When the reaction Rh(HCOO)2* → Rh(HCOO)2(g) at the added Rh atom (originally bonded to 3 Rh) on Rh(111) carrying one adatom (1.55 nm² cell) is calculated with r²SCAN+rVV10 (remark: not checked against measurements; its electronic state is in doubt; r2SCAN+rVV10's magnetism here may be an artefact), the energy to desorb the etch product is 3.85 eV. We ran PBE0-D3(BJ) on gaseous MoCl3(OH)2 and found that its dipole moment of the molecule, μ is 2.21 D, its energy of the highest-lying occupied molecular orbital is -7.48 eV, its calculated HOMO/LUMO gap, ΔE_H-L is 2.76 eV, its ZPE is 81.7 kJ/mol, its S° at T = 298 K is 407 J/(mol K) and its harmonic IR peak position of the most intense band is 655 1/cm. When the gas-phase DEA reaction ZrFCl3 + e⁻ → ZrFCl2⁻ + Cl is calculated with ωB97M-V//ωB97X-D3(BJ) (remark: not checked against measurements; a ground state's spin is unsure), the thermochemical threshold E_th(0 K) is 3.61 eV. We ran rev-vdW-DF2 on r²SCAN+rVV10 geometries on one Pd atom on suspended single-layer 1H-WSe2 with a vacancy cluster of one W plus its six nearest-neighbour Se atoms (remark: not checked against measurements; the empty opening is metastable; leaving the opening costs more) and found that its activation energy for penetration of the sheet from its lowest-energy site is 0.10 eV. When the reaction CH3C(CH2)CHC(CH3)CH2O* + O* → CH3C(CH)CHC(CH3)CH2O* + OH* on Ru(10-11) is calculated with harmonic transition-state theory on rev-vdW-DF2 (remark: this method missed its lab check on barriers), the log10 k_fwd (s⁻¹ per site, unit coverages) at 200 °C is 0.7, the log10 k_fwd (s⁻¹ per site, unit coverages) at 300 °C is 2.9, the log10 k_fwd (s⁻¹ per site, unit coverages) at 400 °C is 4.5 and the common logarithm of the rate constant of the back reaction in s⁻¹ per site, at 300 °C and unit coverages is 3.2. We ran LC-ωPBE-D3(BJ)/SMD//B3LYP-D4 on the aqueous cleavage of the Sb-O bond of Sb(OH)2-OSb(OH)2 (a cluster model of the native oxide of a III-V compound of Sb) by HF2⁻ (3 further explicit waters, etchant at 1 mol/L, associative path) (remark: this method missed its lab check) and found that its ΔG‡(25 °C, largest rise from reactants or any earlier minimum) is 32.5 kJ/mol and its log10 k (Eyring, per bond, k in s⁻¹, 25 °C, 1 M etchant) is 7.1. We ran r2SCAN on Cu on Al's site in Ru2Al3 (I4/mmm) (the 4e Al site) and found that its relaxation volume V_rel calculated with a supercell of 245 lattice sites is -2.3 Å3, its minimum interatomic distance between the defect atom and Al is 2.53 Å, its off-center displacement of the Cu defect atom is 0.18 Å and its net atomic charge of the Cu defect atom from Bader analysis is -0.53 e. We ran r2SCAN on a Cu atom occupying an In lattice site in bixbyite indium sesquioxide (S6-symmetric In site, neutral, 2 unpaired electrons) and found that its on-site force constant of Cu along the softest direction is 10.9 eV/Å², its Cu self-force constant in the principal direction of intermediate stiffness is 13.9 eV/Å² and its on-site IFC of Cu (stiffest axis) is 13.9 eV/Å². We ran r²SCAN (VASP) on N on P's site at the antiphase boundary on (110) in GaP (F-43m) (after sliding sideways from the ideal structure, charge 0) and found that its QTAIM charge of N in the site adjacent to the fault plane is -1.5 e, its minimum N–P separation for the site nearest the fault plane is 1.815 Å, its off-center displacement of N at the site closest to the fault plane is 0.06 Å, its net atomic charge of N from Bader analysis, far from the fault is -1.4 e, its minimum N–Ga distance far from the fault plane is 2.062 Å and its off-site shift Δr(N) at a site remote from the fault is 0.01 Å. When the gas-phase dissociative ionization e⁻ + SiMe3(OCH2CF3) → SiMe3⁺ + OCH2CF3 + 2 e⁻ is calculated with B2GP-PLYP-D3(BJ)//ωB97X-D3(BJ) (remark: not checked against measurements), the thermochemical threshold E_th(0 K) is 11.31 eV. When tricarbonyl(2,3-dimethylbutadiene)ruthenium adsorbed on a full inhibitor layer of (dimethylamino)trimethylsilane (bound by SiMe3(NMe2) + H* → SiC3H9* + C2H7N; 2.8 per nm²) on amorphous SiO2 with 4.1 OH/nm² (1.45 nm² cell, gas at 10 Pa) is calculated with transition-state theory on ωB97M-V//r²SCAN+rVV10 (remark: not checked against measurements; one patch of a glass that a learned potential made; the slab has a lower form; with estimated vibrations), the log10(equilibrium coverage) of the molecularly adsorbed species at 250 °C, as a fraction of sites and with reactions neglected is -9.2. When interstitial Cu in monoclinic HfO2 (P21/c) (net spin 0 μB at charge +3 and 1 μB at charge +2) is calculated with DD-r²SCAN (remark: such values missed their lab check), the vertical emission energy for radiative electron capture at charge state +3 is 4.53 eV. We ran transition-state theory on RPBE//r²SCAN+rVV10 on the reaction I* + H* → HI(g) (recombinative desorption) at two bonded surface atoms (Si-I and Si-H) on otherwise hydrogen-terminated Si(110) surface (1.25 nm² cell) (remark: r2SCAN+rVV10 missed its lab check on barriers; the products lie above the transition state) and found that its log k (base 10, s⁻¹), 400 °C is -4.6, its log k (base 10, s⁻¹), 600 °C is -0.2, its log k (base 10, s⁻¹), 800 °C is 2.5 and its log k (base 10, s⁻¹), 1000 °C is 4.4. We ran LAK on r²SCAN geometries on a Zn atom (bonded to 4 O; 3.94 Å from the defect) at an O vacancy (charge 0; the missing O was bonded to 1 In, 1 Ga and 2 Zn; nearest metals Ga at 1.7 Å, In at 1.8 Å, Zn at 2.5 Å, Zn at 2.6 Å and Ga at 3.4 Å) in InGaZnO4 (amorphous, quench rate = 270 K/ps) (remark: such values missed their lab check; a learned potential made the glass) and found that its ⁶⁷Zn NQCC (C_Q) is -25.0 MHz. When a Ga atom (bonded to 5 O; 2.77 Å from the defect) at interstitial H (charge +1; as a hydroxyl; nearest metals Ga at 2.3 Å, Ga at 2.4 Å, Ga at 2.4 Å, Ga at 2.8 Å and Ga at 3.0 Å) in Ga2O3 (amorphous) is calculated with HSE06 on r²SCAN geometries (remark: such values missed their lab check; a learned potential made the glass), the ⁷¹Ga C_Q is -13.1 MHz. When the etch step (*N)2(*NH)Si(CH3) + HF(g) + H2O(g) → (*N)2(*NH)SiF + CH4(g) + H2O(g) (HF replacing CH3, with H2O as the proton's relay) on NH2/NH-terminated β-Si3N4(0001) (6.0 NH2/nm², 6.0 NH/nm²) (1.50 nm² cell) is calculated with RPBE//r²SCAN+rVV10 (remark: not checked against measurements), the E_coads (both molecules before reaction, negative when bound) is -0.62 eV, the ΔE (separated reactants → separated products) is -1.93 eV, the reaction energy from separated reactants to adsorbed products is -1.80 eV and the energy change on desorption of both gaseous product molecules is -0.13 eV. When gaseous Al(vinyl)Cl (name: chloro(vinyl)aluminium) is calculated with ωB97X-D3(BJ), the distance from central Al to ligand C is 1.952 Å, the aluminum–chlorine distance is 2.118 Å and the C–Al–Cl angle is 115 deg. When the aqueous cleavage of the Si-O bond of Si(OSiH3)2(OH)-OSiH3 (a cluster model of SiO2) by NH3 (3 further explicit waters, etchant at 1 mol/L, associative path) is calculated with ωB97M-V/SMD//B3LYP-D4 (remark: this method missed its lab check), the ΔG‡(25 °C, largest rise from reactants or any earlier minimum) is 113.2 kJ/mol, the log10 k (Eyring, per bond, k in s⁻¹, 25 °C, 1 M etchant) is -7.0 and the decimal logarithm of the second-order Eyring rate coefficient per bond in dm³ mol⁻¹ s⁻¹ at 25 °C and infinite dilution is -7.0. When a Hf atom occupying a Sn lattice site in inverse spinel dizinc stannate (#91) is calculated with r²SCAN with HSE06 band edges, the only thermodynamically stable charge state is 0.00 e. We ran HSE06-D3(BJ)//r²SCAN+rVV10 on the etch step *Ta + *OH + HF(g) → *Ta-F + H2O(g) (HF turning OH into H2O) on amorphous Ta2O5 with a surface OH density of 4.7 nm⁻² (at a site with one Ta that starts bonded to O at 1.88, O at 1.93, O at 1.98, O at 2.01, O at 2.02 and O at 2.14 Å, 1.27 nm² cell) (remark: not checked against measurements; one patch of a glass that a learned potential made; the surface is metastable, as it has a lower form) and found that its reactant adsorption energy (negative if bound) is -0.84 eV, its ΔE (separated reactants → separated products) is 0.49 eV, its E(separated products) − E(separated reactants) at the best site found is -0.53 eV and its reaction energy from separated reactants to adsorbed products is -0.69 eV. We ran HSE06 on r²SCAN geometries on an O atom (bonded to 1 In and 3 Ga at 1.88 to 2.13 Å) in amorphous ternary oxide containing indium and gallium in a mole ratio of 1 to 5 (defect-free, quenched sample 1) (remark: such values missed their lab check; a learned potential made the glass) and found that its C_Q (e²qQ/h) of ¹⁷O is -1.47 MHz. When the insertion reaction MoCl4 + SiCl2 → Mo(SiCl3)Cl3 in the gas phase is calculated with PW6B95-D3(BJ)//ωB97X-D3(BJ) (remark: the same calculation in ωB97M-V missed its lab check on transition metals' reaction enthalpies), the enthalpy of reaction at 298 K is -157.7 kJ/mol. We ran r²SCAN on HSE06 geometries on an Al atom occupying a Sn lattice site in rutile stannic oxide (charge 0, spin 1/2, about C2v symmetry, nucleus: O with 1 Al at 2.12 Å and 2 Sn at 2.21 Å, with the most spin) (remark: in a test radical the isotropic part was over 25% off the all-electron value) and found that its isotropic hyperfine parameter a for ¹⁷O is -79.3 MHz and its oxygen-17 anisotropic hyperfine constant b, defined by A∥ = a + 2b is -100 MHz. We ran PBE0-D3(BJ)/SMD//B3LYP-D4 on the aqueous cleavage of the Si-N bond of SiH-NH at a corner of the cage Si4(NH)6, whose other corners bear H (a cluster model of silicon nitride) by water (3 further explicit waters, in pure water, associative path) (remark: this method missed its lab check; the change with temperature is unreliable; ωB97M-V's Si-N barriers are far below those from measured etch rates) and found that its decadic logarithm of the Eyring–Polanyi rate per bond in s⁻¹ at 80 °C in neat water is 0.3 and its decadic logarithm of the Eyring–Polanyi rate per bond in s⁻¹ at 160 °C in neat water is 1.1.